Simulation summary

DD-PBE0 on HSE06 geometries gives Al on a lattice site neighboring S on a lattice site in diamond-cubic germanium in Fd-3m (at the measured lattice, charge 0, spin 1/2, about C3v symmetry, nucleus: Ge with 3 Ge at 2.45 to 2.46 Å and 1 S at 2.51 Å, with the most spin, mean of 3 alike) (remark: the cell is far too small for this state; sensitive to the k-mesh; the isotropic part lacks core polarization) an isotropic ⁷³Ge hyperfine constant of -41.4 MHz and a ⁷³Ge dipolar hyperfine constant T (A∥ = a_iso + 2T) of -4.68 MHz.